trigonal SnGeSi (P3m1) was studied in optB88-vdW, where its density of states within about 0.4 eV of the Fermi level equals 0.052 states/eV per atom.